crystal, functional, Si 2p XPS shift of the left-hand atom [eV], right-atom Si 2p BE shift [eV]
H3CO–Si–Si–Br dimers at +1.5% strain, "VASP (PBE, half hole)", 0.75, 0.59